First-principles data

A Mg substitutional on Hf in monoclinic hafnium oxide (spin-polarized, total moment 0 μB at charge state 0 and 1 μB at charge state -1) was studied in HISS (remark: one charge is never the lowest (negative U); the carrier changes its orbital on the way; one vibration describes it poorly; from an extrapolated curve; such barriers missed their lab check, and real ones can be far lower), where its classical e⁻ capture barrier (CCD curve crossing, q$_{initial}$ = 0) equals 0.02 eV and its Marcus-theory energy barrier to electron capture, initial charge 0 equals 0.01 eV.